Simulation summary

tetragonal YPt₇Ge₂ (I4/mmm); DFT (r2SCAN); resistivity times mean free path along worst axis: 24.7 ×10⁻¹⁶ Ω m²
orthorhombic Hf₃PtN (Cmcm); DFT (r2SCAN); resistivity times mean free path along worst axis: 22.5 ×10⁻¹⁶ Ω m²
monoclinic Sr₃Mg₂Bi₄ (C2/m); r²SCAN+rVV10; resistivity times mean free path along worst axis: 160 ×10⁻¹⁶ Ω m²
tetragonal Ti₃Co₂Rh (P4/mmm); DFT (r2SCAN); resistivity times mean free path along worst axis: 28.9 ×10⁻¹⁶ Ω m²; spin polarisation of current: 29 %
Gd3MgPdCd2Ga2 (Amm2); DFT (r2SCAN); resistivity times mean free path along worst axis: 32.6 ×10⁻¹⁶ Ω m²; spin polarisation of current: -15 %
monoclinic Sc₅Ga₃ (C2/m); DFT (r2SCAN); resistivity times mean free path along worst axis: 56.5 ×10⁻¹⁶ Ω m²; spin polarisation of current: 7 %
orthorhombic PtCu₂Au (Pmmm); DFT (r2SCAN); resistivity times mean free path along worst axis: 11.8 ×10⁻¹⁶ Ω m²
rhombohedral Ba₁₂SrPd₇ (R-3); DFT (r2SCAN); resistivity times mean free path along worst axis: 109 ×10⁻¹⁶ Ω m²